Calculated properties

Task: estimate the rev-vdW-DF2//r²SCAN+rVV10 result for the reaction [C4H9S]* + MoCl5 → Cl* + [C4H9S]MoCl4 at a full inhibitor layer of butanethiol (bound by BuSH → C4H9S* + ½ H2; 5.0 per nm²) on Mo(110)-(2×1)-O (0.5 ML, threefold hollow sites) (1.82 nm² supercell) (remark: not checked against measurements; an unconfirmed saddle).
Answer: E_TS relative to the separated reactants 0.33 eV